Calculated properties

compound; space group; system; theory; Seebeck coefficient at 300 K (doping 1e+18 per cm³) [μV/K]; Seebeck coefficient at 300 K (doping 1e+19 per cm³) [μV/K]; Seebeck coefficient at 300 K (doping 1e+20 per cm³) [μV/K]; Seebeck coefficient at 300 K (doping 1e+21 per cm³) [μV/K]
Sr2ZnPN; P21/m; electron transport; HSE06 with spin–orbit coupling; -591; -393; -202; -54